First-principles data

Y3HfO (space group Pm-3m, No. 221)
functional: OFR2
calculated energy band gap: 0.0 eV